DFT results

Compound	Space group	Case	Method	Remark	Result
CdAlPS	R3m, #160	-	r2SCAN	-	θD from elastic constants 350.7 K
MgIr2N6	Cmmm, #65	-	PBEsol	-	mean atomic volume 11.2 Å^3/atom
Al7P4Sb3	R3, #146	-	SG4	doubtful: it includes the strain energy of another functional's geometry	E_form -0.26 eV atom⁻¹
ScCsSe2O8	P-3m1, #164	-	GAM	-	electron effective mass 0.67 mₑ
BaMoWO6	P312, #149	-	PBEsol	-	total magnetic moment per atom 0.22 μ_B/atom
Na3Ba3As2Bi	P-62m	at 3 GPa	GW (G0W0 from HSE06)	-	theoretical direct gap Eg,dir 1.677 eV
RuPtCuAl3	Pmm2, #25	-	PET-OMat-S (machine-learned potential)	without LO-TO splitting	highest phonon wavenumber at q = 0 (without LO–TO splitting) 400 cm⁻¹
HfTiCSi	Pm	+1% biaxial strain in the (100) plane	r2SCAN	-	density of states within about 0.2 eV of the Fermi energy 0.363 states/eV per atom; elastic strain energy 2.904 meV atom⁻¹; direction-averaged in-plane stress σip (positive for tension) 3.246 GPa
TiSnTeS3	-	sheet	MACE-MPA-0 (machine-learned potential)	doubtful: differences from other cells or methods may come from unequal k-meshes, smearings or other settings	average two-dimensional elastic modulus E2D 44.40 N/m
GdCdAsO	P4/nmm, #129	-	MACE-MPA-0 (machine-learned potential)	without LO-TO splitting	highest phonon wavenumber at q = 0 (without LO–TO splitting) 390 cm⁻¹
ordered Sc0.25Ga0.75N	P-43m, #215	-	HSE06	-	theoretical direct gap Eg,dir 3.706 eV
MnFe3Ni8	Fmmm, #69	sheared by +4.5% between the [001] and [010] axes	PBEsol+DMFT	-	largest lasting magnetic moment of any d shell in the paramagnetic regime 3.145 Bohr magnetons; largest instantaneous d-shell magnetic moment 3.404 Bohr magnetons
Rb2KNbO4	I-42m	-	SevenNet-0+D3(BJ) (machine-learned potential)	-	E_form -2.18 eV atom⁻¹
Ba4CuAuSb2	P4/mmm, #123	in the Ba4CuAuAs2 lattice	BEEF-vdW	-	electron effective mass 0.17 mₑ
Ta2W4Mo	R-3m, #166	-1.2% [0001] uniaxial strain	PET-OMat-S (machine-learned potential)	-	mean atomic volume 16.6 Å^3/atom
ordered Mg0.6Hg0.4S	I-4m2, #119	in the Mg3Hg2Se5 lattice	PBEsol	-	K0 30 GPa
LiMgPdPb	F-43m, #216	-	HSE06	-	density of states within about 0.2 eV of the Fermi energy 0.234 states/eV per atom; mean carrier speed at the Fermi energy 11.27 10⁵ m/s; G_VRH 29.77 GPa; isotropic Young's modulus in the Voigt–Reuss–Hill (VRH) scheme 77.81 GPa; C11 84.16 GPa; C12 58.53 GPa
Bi4Se3	R-3m, #166	-	r²SCAN+D3(BJ)	-	density 8.255 g/cc; mean nearest-neighbour distance 2.941 Å; unit cell dimension a 4.261 Å; unit cell dimension c 82.36 Å; average Bi-site bond length (first coordination sphere) 2.989 Å
Nb2CoTa5	Imm2, #44	-	r2SCAN	-	mean atomic volume 17.0 Å^3/atom
ScAs3Se4Te2	Cm, #8	-	rev-vdW-DF2	-	E_form -0.43 eV atom⁻¹
L12 TiPd3	-	-	HSE06	-	density of states within about 0.2 eV of the Fermi energy 0.304 states/eV per atom; mean carrier speed at the Fermi energy 3.142 10⁵ m/s; G_VRH 90.89 GPa; isotropic Young's modulus in the Voigt–Reuss–Hill (VRH) scheme 236.6 GPa; C11 283.7 GPa; C12 156.0 GPa
CuAu-I-type MnPd	-	-	LDA	doubtful: it includes the strain energy of another functional's geometry	E_form 0.09 eV atom⁻¹
In4Bi2SeS	I-4m2, #119	-	r²SCAN+D3(BJ)	-	mean atomic volume 26.8 Å^3/atom
BaPtPb	P2_13, #198	-	r2SCAN	doubtful: the average over energy may be far from the value at the Fermi level itself, and can even change the other way	density of states within about 0.4 eV of the Fermi energy 0.364 states/eV per atom